Simulation summary

1. Rh$_3$LuB$_2$ (P6/mmm): r2SCAN + spin-orbit coupling (remark: not checked against measurements) product ρλ of resistivity and mean free path (constant mean free path, along a) 31.7 ×10⁻¹⁶ Ω m², product ρλ of resistivity and mean free path (constant mean free path, along c) 5.75 ×10⁻¹⁶ Ω m², product ρλ of resistivity and mean free path (constant mean free path, averaged over directions) 12.7 ×10⁻¹⁶ Ω m²
2. SiO2 on the polar faces of GaN, Si atom (bonded to 4 O at 1.61 to 1.64 Å; 6.1 Å into the amorphous SiO2 from the interface at the N face (000-1) of GaN) (the higher in binding energy of 2 such) in a stack: PBEsol ΔSCF on HSE06 geometries (remark: atoms' shifts narrowly missed their lab check; one small model of the interface; the frozen core made Si's shifts 12% too large in test molecules) core-level Si 2p binding-energy shift (relative to the mean line inside the amorphous SiO2) 0.12 eV, initial-state part of the Si 2p shift (relative to the mean line inside the amorphous SiO2) 0.11 eV, final-state (screening) part of the Si 2p shift (relative to the mean line inside the amorphous SiO2) 0.01 eV
3. the gas-phase reaction Fe(CO)4(PF3) → Fe(CO)4 + PF3: a collision-limit estimate on ωB97M-V//PBE0-D3(BJ) (remark: not checked against measurements; unsure, as CCSD(T) disagrees; a ground state's spin is unsure) log10 of an upper bound on the high-pressure rate constant in s⁻¹ (200 °C) 4.4, log10 of an upper bound on the high-pressure rate constant in s⁻¹ (300 °C) 7.1, log10 of an upper bound on the high-pressure rate constant in s⁻¹ (400 °C) 9.0
4. the gas-phase reaction Al(CH2CHCH2)Cl2 → AlHCl2 + CH2CCH2: r2SCAN+rVV10//PBE0-D3(BJ) (remark: the same calculation in ωB97M-V missed its lab check on main-group barriers; a bond opens before this saddle, over an unknown barrier) activation enthalpy at 298 K (one step) 174.9 kJ/mol
5. aqueous cleavage of the Ge-O bond of Ge(OH)3-OSiH3 (a cluster model of SiGe's oxide) by acetic acid, explicit solvation by 3 further H2O, 1 mol dm⁻³ etchant, by an associative mechanism: ωB97M-V/SMD//B3LYP-D4 (remark: this method missed its lab check) electronic energy of the product complex relative to the separated reactants -29.4 kJ/mol
6. GaN, Pt interstitial: DFT-HSE06 (remark: a lower state may be missing; a further charge may be stable; this method missed its lab check) lowest stable charge 0.00 e
7. CH$_2$OH* → CH$_2$* + OH* on Si/Ti-terminated Ti$_5$Si$_3$(0001): harmonic transition-state theory on RPBE//rev-vdW-DF2 (remark: its magnetic state may differ from rev-vdW-DF2's; the program warned about an electronic state) log10 of the forward rate constant in s⁻¹ (200 °C) 12.1, log10 of the forward rate constant in s⁻¹ (300 °C) 12.3, log10 of the forward rate constant in s⁻¹ (400 °C) 12.4, log10 of the backward rate constant in s⁻¹ (300 °C, per site at unit coverages) -5.1
8. amorphous HfO$_2$ with 6.7 OH/nm², MoCl5 adsorbed on a full inhibitor layer of ethanol (bound by EtOH + OH* → C2H5O* + H2O; 5.9 per nm²), less one molecule per cell,, simulation cell cross-section 1.19 nm²: HSE06-D3(BJ)//r2SCAN+rVV10 (remark: not checked against measurements; its electronic state is in doubt; one patch of a glass that a learned potential made; the adsorbed precursor has a lower state, perhaps behind a barrier) molecular adsorption energy (negative if bound) -0.77 eV
9. the gas-phase dissociation InF2Cl⁻ → InFCl⁻ + F: ωB97M-V//ωB97X-D3(BJ) (remark: not checked against measurements) dissociation energy at 0 K 3.62 eV
10. amorphous Si3N4 with 4.3 NH2 and 4.3 NH per nm², reaction ethanedithiol → C2H5S2* + H* (by S-H scission, opening one of the surface's Si-N bonds; ethanedithiol = 1,2-ethanedithiol), 1.16 nm² cell, gas at 10 Pa: transition-state theory on rev-vdW-DF2//r2SCAN+rVV10 (remark: this method missed its lab check on sticking probabilities; a lower path may exist; its edge-sharing tetrahedra may be unusually reactive; one patch of a glass that a learned potential made; the product can fall back, so it assumes a further step that takes 1 s; the slab has a lower form; with estimated vibrations) log10 of the net rate per site in s⁻¹, ignoring competing reactions (150 °C) -7.6, log10 of the net rate per site in s⁻¹, ignoring competing reactions (250 °C) -9.0, log10 of the net rate per site in s⁻¹, ignoring competing reactions (350 °C) -9.8, log10 of the net rate per site in s⁻¹, ignoring competing reactions (450 °C) -10.5
11. bare W(110), C atom (bonded to H, N and C) of intact adsorbed pyridine, coverage 0.88 per nm²: PBEsol ΔSCF on r2SCAN+rVV10 geometries (remark: not checked against measurements) core-level C 1s binding-energy shift (relative to C bonded to H, N and C in gaseous pyridine, after adding the adsorbate-free surface's work function) -1.22 eV
12. reaction [RuO(O$_2$)(OH)$_2$(H$_2$O)] + H$_2$O$_2$ ⇌ [RuO(HO$_2$)(O$_2$)(OH)(H$_2$O)] + H$_2$O in aqueous solution, ligand, in any protonation state: peroxide: r2SCAN-D4/SMD//B3LYP-D4 with no outer waters (remark: not checked against measurements, and ωB97M-V/SMD's mean absolute error on binding constants is 8.1 log units; a ligand is largely a radical, so the oxidation state is only formal) log10 of the equilibrium constant at 25 °C 7.5